First-principles data

[ωB97M-V//ωB97X-D3(BJ)] the gas-phase dissociative electron attachment e⁻ + SiOCl2 → SiOCl + Cl⁻ (remark: not checked against measurements): thermodynamic threshold (T = 0 K) = 0.76 eV
[CCSD(T)//ωB97X-D3(BJ)] the gas-phase ion-pair formation e⁻ + ReO3Br → ReO2Br⁺ + O⁻ + e⁻ (remark: not checked against measurements; some of this molecule's thresholds have a large triples correction): thermodynamic threshold (T = 0 K) = 14.15 eV
[rev-vdW-DF2] the reaction Ta(NH)I2* → TaNI2* + H* on N-terminated ε-TaN(10-11) (remark: this method puts whole depositions too far uphill): ΔE of reaction with adsorbates at infinite separation = -0.64 eV
[r2SCAN] amorphous indium gallium oxide with an atomic In:Ga ratio of 1:1, O atom (bonded to 1 In and 2 Ga at 1.93 to 2.18 Å), undefected host, quenched structure no. 1 (remark: such values missed their lab check; a learned potential made the glass): ¹⁷O quadrupole coupling constant (C_Q) = 4.86 MHz, EFG tensor asymmetry = 0.45
[transition-state theory on ωB97M-V//r2SCAN+rVV10] a-SiO₂ with a surface OH coverage of 4.1 per nm², bis(ethylcyclopentadienyl)ruthenium adsorbed on a full inhibitor layer of butyltrihydroxysilane (bound by Si(nBu)(OH)3 + H* → SiC4H11O2* + H2O; 2.8 per nm²), surface cell area 1.45 nm², p = 10 Pa (remark: not checked against measurements; one patch of a glass that a learned potential made; the slab has a lower form; with estimated vibrations): log10 θ_mol,eq (fractional, non-reactive) at 250 °C = -5.1
[r2SCAN] nitrogen incorporated in place of oxygen in an amorphous InGaZnO₄ network quenched at 3 kelvin per picosecond, O site coordinated by one Zn (1.96 Å), one Ga (2.02 Å) and two In (2.19, 2.26 Å) in the pristine host (remark: a learned potential made the glass; not checked against measurements, and a related check on crystals missed; the RPA puts such levels lower in energy; one site in one model): Ec − ε(+/−) = 0.73 eV
[PBEsol ΔSCF on r2SCAN+rVV10 geometries] amorphous HfO₂ surface at a coverage of 6.7 OH per nm², C atom (in C5H9O2; bonded to 3 H and C; one of 3 alike) of reacted tBuCOOH (split into C5H9O2 (on Hf) and H (on O)), surface coverage 0.84 nm⁻² (remark: not checked against measurements; one small patch, and a learned potential made the glass; other products may be lower): core-level C 1s binding-energy shift (relative to C bonded to 3 H and C in gaseous tBuCOOH) = -0.85 eV
[r2SCAN+rVV10] amorphous organosilicate dielectric (SiCOH) with a CH₂ bridge fraction of 0.25 (model composition Si₃₂C₁₆O₄₈H₃₂), one He atom, saddle-point configuration at one amorphous cell's Si7O7 ring bottleneck, nearest atom 2.46 Å from the center in the gas-free matrix, minimum penetrant–matrix distance He–O 2.52 Å (remark: the glass is a bond-switching model): He Bader charge = -0.01 e, max. glass-atom displacement = 0.07 Å, host strain energy = 0.01 eV